First-principles data

orthorhombic FeCo6Al5 [No. 65] by r²SCAN -> rms electron velocity at the Fermi level 4.21 10⁵ m/s, unscreened plasma frequency along a 4.31 eV, plasma frequency for light polarized along b 4.01 eV, plasma energy along the c direction 1.57 eV